formula & space group & case & functional & result & expt. \\
\hline
magnesium metagermanate & No. 12 & under biaxial strain of -2% in the (001) plane & PBEsol & lattice constant a 12.38 Å; lattice constant b 2.976 Å; lattice constant c 5.851 Å; density 4.566 g/cm³; mean distance to the nearest neighbour 1.799 Å; shortest distance from Mg to its first shell of neighbours 2.006 Å & unstrained MgGeO3 (ilmenite, R-3): density 4.97 g/cm³ \\
Sn6SSe3Te2 & No. 12 & under biaxial strain of -2.4% in the (001) plane & r²SCAN & lattice constant a 18.40 Å; lattice constant b 4.215 Å; lattice constant c 8.767 Å; density 6.174 g/cm³; mean distance to the nearest neighbour 2.959 Å; shortest distance from Te to its first shell of neighbours 3.051 Å & - \\